Formula & Symmetry & Theory & Result \\
\hline
ordered Ga₀.₅In₁.₅O₃ & No. 8 & GGA-PBE & mean distance from In to its 4 nearest neighbours 2.126 Å \\
Al₃InGaP₃As₂ & No. 6 & GGA-PBEsol & mean distance from In to its 4 nearest neighbours 2.539 Å; mean distance from Al to its 4 nearest neighbours 2.411 Å \\
In₂Ga₃As₃Sb₂ & No. 8 & GGA-PBE & mean distance from In to its 4 nearest neighbours 2.701 Å; mean distance from Ga to its 4 nearest neighbours 2.613 Å \\
In2Al2SiO8 & C2/m & GGA-PBE & mean distance from In to its 4 nearest neighbours 2.056 Å \\
AlIn₂Ga₃N₆ & No. 8 & GGA-PBE & mean distance from In to its 4 nearest neighbours 2.146 Å; mean distance from Ga to its 4 nearest neighbours 1.994 Å \\
In₂GaSb₃ & No. 9 & r2SCAN meta-GGA & mean distance from In to its 4 nearest neighbours 2.831 Å \\
Al₃In₅Ga₂As₄Sb₆ & No. 6 & r2SCAN meta-GGA & mean distance from In to its 4 nearest neighbours 2.718 Å; mean distance from Al to its 4 nearest neighbours 2.611 Å \\
AlIn₃Ga₂Se₄S₂ & No. 8 & PBE+D3(BJ) & mean distance from In to its 4 nearest neighbours 2.656 Å; mean distance from Al to its 4 nearest neighbours 2.412 Å \\
In6Ga2P6AsSb & Cm & GGA-PBE & mean distance from In to its 4 nearest neighbours 2.615 Å; mean distance from Ga to its 4 nearest neighbours 2.489 Å \\
Al2In2P2AsSb & Pm & r2SCAN meta-GGA & mean distance from In to its 4 nearest neighbours 2.631 Å; mean distance from Al to its 4 nearest neighbours 2.491 Å \\
LuInGaAlO₆ & No. 8 & GGA-PBE & mean distance from In to its 4 nearest neighbours 2.114 Å; mean distance from Lu to its 4 nearest neighbours 2.215 Å \\
Al₅InP₂As₃Sb & No. 8 & r2SCAN meta-GGA & mean distance from In to its 4 nearest neighbours 2.584 Å; mean distance from Al to its 4 nearest neighbours 2.480 Å \\
GaIn2B5N8 & Pm & GGA-PBEsol & mean distance from In to its 4 nearest neighbours 2.158 Å \\
In₂SbGa₆Al₃P₁₂ & No. 5 & r2SCAN meta-GGA & mean distance from In to its 4 nearest neighbours 2.504 Å; mean distance from Sb to its 4 nearest neighbours 2.635 Å \\
In₃AlP₂As₂ & No. 6 & GGA-PBE & mean distance from In to its 4 nearest neighbours 2.612 Å \\
ordered Al₁.₅In₀.₅O₃ & No. 8 & GGA-PBE & mean distance from In to its 4 nearest neighbours 2.141 Å; mean distance from Al to its 4 nearest neighbours 1.846 Å \\
ordered In₀.₇₅Ga₀.₂₅N & No. 8 & GGA-PBE & mean distance from In to its 4 nearest neighbours 2.171 Å \\
In₃GaAl₂P₆ & No. 1 & GGA-PBE & mean distance from In to its 4 nearest neighbours 2.563 Å \\
InGa₂AlP₃Sb & No. 6 & GGA-PBEsol & mean distance from In to its 4 nearest neighbours 2.593 Å; mean distance from Ga to its 4 nearest neighbours 2.465 Å \\
InBN₂ & No. 8 & r2SCAN meta-GGA & mean distance from In to its 4 nearest neighbours 2.161 Å \\
In₂AlAsSb₂ & No. 8 & GGA-PBE & mean distance from In to its 4 nearest neighbours 2.782 Å \\
InAlO3 & Cm & GGA-PBEsol & mean distance from In to its 4 nearest neighbours 2.114 Å \\
In₂GaAlP₃Sb & No. 25 & r2SCAN meta-GGA & mean distance from In to its 4 nearest neighbours 2.607 Å \\
Ba₃In₂Sb₄ & No. 12 & GGA-PBE & mean distance from In to its 4 nearest neighbours 2.992 Å \\
In₂GaAl₂As₅ & No. 8 & GGA-PBEsol & mean distance from In to its 4 nearest neighbours 2.616 Å \\
Hg₂AlIn₃Se₈ & No. 5 & GGA-PBEsol & mean distance from In to its 4 nearest neighbours 2.607 Å; mean distance from Al to its 4 nearest neighbours 2.419 Å \\
ScInGaAlN₄ & No. 6 & GGA-PBE & mean distance from In to its 4 nearest neighbours 2.170 Å; mean distance from Sc to its 4 nearest neighbours 2.096 Å \\
AlInGa₄Sb₆ & No. 8 & GGA-PBE & mean distance from In to its 4 nearest neighbours 2.839 Å; mean distance from Al to its 4 nearest neighbours 2.710 Å \\
InGa₃PSb₃ & No. 8 & GGA-PBEsol & mean distance from In to its 4 nearest neighbours 2.701 Å; mean distance from Ga to its 4 nearest neighbours 2.602 Å \\
AlIn3P2AsSb & Pm & r2SCAN meta-GGA & mean distance from In to its 4 nearest neighbours 2.640 Å; mean distance from Al to its 4 nearest neighbours 2.512 Å \\
Al3InGa2P2Sb4 & C2 & r2SCAN meta-GGA & mean distance from In to its 4 nearest neighbours 2.692 Å; mean distance from Al to its 4 nearest neighbours 2.545 Å \\
Cd2InGa3S8 & C2 & r2SCAN meta-GGA & mean distance from In to its 4 nearest neighbours 2.512 Å; mean distance from Ga to its 4 nearest neighbours 2.300 Å \\